Calculated properties

rhombohedral CoPt2Al4 in R-3m, #166 | DFT-r2SCAN | cell volume per atom: 15 Å³/atom
C10H18O4S2 in P21/c | r2SCAN+rVV10 | cell volume per atom: 9 Å³/atom
ZnGa6Sn in P-1 | DFT-r2SCAN | cell volume per atom: 19 Å³/atom
tetragonal Y4AgAl in P4/mmm, #123 | DFT-r2SCAN | cell volume per atom: 27 Å³/atom
tetragonal Sr2MgNi3As4 in P-4m2, #115 | DFT-r2SCAN | cell volume per atom: 18 Å³/atom
triclinic C16H26Cu2N4O12 in P-1, #2 | r2SCAN+rVV10 | cell volume per atom: 9 Å³/atom
monoclinic KCe3S6 in P21/m, #11 | r2SCAN+rVV10 | cell volume per atom: 26 Å³/atom
YSc12Zr5 in C2/m | DFT-r2SCAN | cell volume per atom: 25 Å³/atom
cubic RuPtCuSi in F-43m, #216 | DFT-r2SCAN | cell volume per atom: 13 Å³/atom
Y2ScIn in P4/mmm | DFT-r2SCAN | cell volume per atom: 27 Å³/atom
tetragonal Zr2RhPt3Si4 in P-4m2, #115 | DFT-r2SCAN | cell volume per atom: 16 Å³/atom
Rb2CaCuCl5 in Cmc21 | r2SCAN+rVV10 | cell volume per atom: 27 Å³/atom